Calculated properties

Formula & Symmetry & Case & Functional & Surface energy [J m⁻²] \\
\hline
orthorhombic Hf3V2Ga6 & Pmmn & (101) surface plane & r²SCAN & 1.77 \\